Computed values

r2SCAN meta-GGA run on Ga dangling bond with two As and one O back-bond near the Al₂O₃/Ga-terminated GaAs(001) interface, 0.8 Å into the GaAs from interface 1, the upper cation-terminated (001) face of GaAs against Al2O3, total charge 0, reaction: among the atoms of Ga-H + H′2, a step that breaks Al-H and H-H and forms Ga-H and H-H (remark: one path at one site in one model; not checked against measurements) finished: energy of the final state relative to the neutral passivated site alone and H2 in the gas = 0.66 eV